Task: estimate the HSE03 result for a Se atom occupying a P lattice site (SeP) in SrPd3P [Pm, monoclinic] (1/6 substitution).
Answer: density of states N(E) averaged over approximately E_F ± 0.4 eV 0.266 states/eV per atom

Q: What does DFT (r2SCAN) give for MoNiCu [P-6m2, hexagonal]?
A: The density of states N(E) averaged over approximately E_F ± 0.4 eV is 0.447 states/eV per atom.